Simulation summary

crystal	symmetry	case	method	remark	work function [eV]
LaNi₄Zn₂ (100) surface	I4/mmm	slab thickness = 9.3 Å	WC	-	3.5
Ti₄MnRh₃ (110) surface	P4/mmm	slab thickness = 6.3 Å	PBEsol	-	4.4
Au₂GaSn₂ (010) surface	Cmc2₁	slab thickness = 13.0 Å	r2SCAN	-	4.2
RbCO2	Pbam	(010) surface, 5.6 Å film	HSE06	doubtful	3.7